At the r2SCAN+rVV10 level, Sr2ZnN2 (001) [I4/mmm] grown on gallium arsenide (100) [F-43m], coincidence cell 2 shows an ideal work of separation (W_sep) of 1.50 J/m^2, a d_min (film–substrate) of 1.90 Å and a dipole potential step across the interface of -2.72 eV.
According to r2SCAN+rVV10, Zr3O (0001) [R-3c] grown on cadmium diarsenide (110) [I4122] (remark: this method failed a lab check: work of separation) has an ideal work of separation (W_sep) of 2.94 J/m^2.
At the r2SCAN+rVV10 level, strontium titanate (110) [Pm-3m] grown on antimony telluride (0001) [R-3m] shows an ideal work of separation (W_sep) of 0.309 J/m^2, a d_min (film–substrate) of 3.24 Å and a dipole potential step across the interface of 0.00513 eV.
At the r2SCAN+rVV10 level, zinc sulfide (110) [F-43m] grown on Si3Ge (112) [P-4m2] [diamond structure (110)] shows an ideal work of separation (W_sep) of 1.97 J/m^2, a d_min (film–substrate) of 2.25 Å and a dipole potential step across the interface of -0.349 eV.
According to r2SCAN+rVV10, Fd-3m Bi2Sn2O7(110) on Fd-3m Si(110) has an ideal work of separation (W_sep) of 1.53 J/m^2, a d_min (film–substrate) of 1.68 Å and a dipole potential step across the interface of -0.585 eV.
According to r2SCAN+rVV10, zirconium disulfide (0001) [P-3m1] grown on aluminum phosphide (110) [F-43m] has an ideal work of separation (W_sep) of 0.269 J/m^2, a d_min (film–substrate) of 2.36 Å and a dipole potential step across the interface of 0.0761 eV.
At the r2SCAN+rVV10 level, gold (110) [Fm-3m] grown on niobium iron antimonide (110) [F-43m] (remark: this method failed a lab check: work of separation) shows an ideal work of separation (W_sep) of 2.87 J/m^2.
According to r2SCAN+rVV10, vanadium nitride (100) [Fm-3m] grown on cesium hexachloroplatinate (100) [Fm-3m] (remark: this method failed a lab check: work of separation) has an ideal work of separation (W_sep) of 0.229 J/m^2.
At the r2SCAN+rVV10 level, copper (100) [Fm-3m] grown on Na2HgO2 (001) [I4/mmm] (remark: this method failed a lab check: work of separation) shows an ideal work of separation (W_sep) of 0.469 J/m^2.
At the r2SCAN+rVV10 level, Fm-3m Pd(111) on P-6m2 GaSe(0001), fit 2 (remark: this method failed a lab check: work of separation) shows an ideal work of separation (W_sep) of 1.23 J/m^2.
According to r2SCAN+rVV10, Im-3m Na(110) on F-43m TiPtSn(110) (remark: this method failed a lab check: work of separation) has an ideal work of separation (W_sep) of 1.48 J/m^2.
At the r2SCAN+rVV10 level, BaMoO3 (111) [Pm-3m] grown on molybdenum ditelluride (0001) [P63/mmc] (remark: this method failed a lab check: work of separation) shows an ideal work of separation (W_sep) of 1.60 J/m^2.
According to r2SCAN+rVV10, pentamolybdenum trisilicide (101) [I4/mcm] grown on Nb2Se (100) [C2/m] has an ideal work of separation (W_sep) of 2.72 J/m^2, a d_min (film–substrate) of 2.45 Å and a Φ(Mo5Si3) − Φ(Nb2Se) of 0.633 eV.
At the r2SCAN+rVV10 level, xenon difluoride (110) [I4/mmm] grown on tungsten diselenide (0001) [P63/mmc] shows an ideal work of separation (W_sep) of 0.232 J/m^2, a d_min (film–substrate) of 3.59 Å and a dipole potential step across the interface of -0.180 eV.
According to r2SCAN+rVV10, P63/mmc Ru(0001) on Pm-3m Ca3PN(110) (remark: this method failed a lab check: work of separation) has an ideal work of separation (W_sep) of 1.25 J/m^2.
According to r2SCAN+rVV10, Pnna BiNbO4(010) on C2/c Nb2O5(100) has an ideal work of separation (W_sep) of 0.876 J/m^2, a d_min (film–substrate) of 2.14 Å and a dipole potential step across the interface of -2.52 eV.
According to r2SCAN+rVV10, Pm-3n Nb3Pt(100) on Pnma Cs2S(100) (remark: this method failed a lab check: work of separation) has an ideal work of separation (W_sep) of 0.944 J/m^2.
According to r2SCAN+rVV10, SrMg2Sb2 (10-11) [P-3m1] grown on hafnium germanate (103) [I41/a] has an ideal work of separation (W_sep) of 2.16 J/m^2, a d_min (film–substrate) of 1.96 Å and a dipole potential step across the interface of -2.12 eV.
At the r2SCAN+rVV10 level, thallium hexachloroplatinate (111) [Fm-3m] grown on beryllium oxide (10-10) [P63mc] shows an ideal work of separation (W_sep) of 0.358 J/m^2, a d_min (film–substrate) of 2.59 Å and a dipole potential step across the interface of 0.00239 eV.
At the r2SCAN+rVV10 level, PdCoO2 (01-12) [R-3m] grown on gallium nitride (0001)A [P63mc] (remark: this method failed a lab check: work of separation) shows an ideal work of separation (W_sep) of 1.99 J/m^2.
According to r2SCAN+rVV10, Fm-3m AgCl(100) on Cmc21 Bi2SiO5(100) has an ideal work of separation (W_sep) of 0.782 J/m^2, a d_min (film–substrate) of 2.36 Å and a dipole potential step across the interface of -0.457 eV.
According to r2SCAN+rVV10, P42/nmc HfO2(001) on Fm-3m CaTe(100) has an ideal work of separation (W_sep) of 0.742 J/m^2, a d_min (film–substrate) of 2.25 Å and a dipole potential step across the interface of 0.415 eV.
According to r2SCAN+rVV10, zinc tungstate (010) [P2/c] grown on Si2CN4 (100) [Aea2] has an ideal work of separation (W_sep) of 1.31 J/m^2, a d_min (film–substrate) of 1.69 Å and a dipole potential step across the interface of -1.08 eV.
At the r2SCAN+rVV10 level, Pnma CuSbS2(001) on Fm-3m RbI(100) shows an ideal work of separation (W_sep) of 0.252 J/m^2, a d_min (film–substrate) of 3.69 Å and a dipole potential step across the interface of 0.321 eV.
At the r2SCAN+rVV10 level, Fm-3m TiN(100) on R-3m Bi2Te3(0001) (remark: this method failed a lab check: work of separation) shows an ideal work of separation (W_sep) of 0.572 J/m^2.
At the r2SCAN+rVV10 level, titanium monosilicide (110) [Pnma] grown on Ir3Ge7 (110) [Im-3m] shows an ideal work of separation (W_sep) of 2.62 J/m^2, a d_min (film–substrate) of 2.39 Å and a Φ(TiSi) − Φ(Ir3Ge7) of -0.685 eV.
According to r2SCAN+rVV10, strontium zirconate (100) [Pm-3m] grown on titanium dioxide (100) [P42/mnm] has an ideal work of separation (W_sep) of 1.46 J/m^2, a d_min (film–substrate) of 1.84 Å and a dipole potential step across the interface of -2.80 eV.
According to r2SCAN+rVV10, the interface between titanium (0001) and C-terminated Ti3AlC (001) has a separation work of 4.00 J/m^2, a work of adhesion (limited to the metal's work of cohesion) of 4.00 J/m^2, a Young contact angle θY of 48.4 degrees and a metal–substrate distance of 1.78 Å.
According to r2SCAN+rVV10, P63/mmc Mg(10-11) on P4/mbm Mo3B2(100) has an ideal work of separation (W_sep) of 3.03 J/m^2, a d_min (film–substrate) of 2.40 Å and a Φ(Mg) − Φ(Mo3B2) of -0.701 eV.
According to r2SCAN+rVV10, molybdenum disulfide (0001) [R3m] grown on zirconia (111) [Fm-3m] has an ideal work of separation (W_sep) of 0.355 J/m^2, a d_min (film–substrate) of 3.05 Å and a dipole potential step across the interface of 0.0778 eV.
According to r2SCAN+rVV10, calcium zirconate (010) [Pnma] grown on aluminum phosphide (110) [F-43m] has an ideal work of separation (W_sep) of 1.61 J/m^2, a d_min (film–substrate) of 1.83 Å and a dipole potential step across the interface of -1.97 eV.
According to r2SCAN+rVV10, VRh3 (100) [Pm-3m] grown on Bi2TeO6 (010) [Cmce] (remark: this method failed a lab check: work of separation) has an ideal work of separation (W_sep) of 3.66 J/m^2.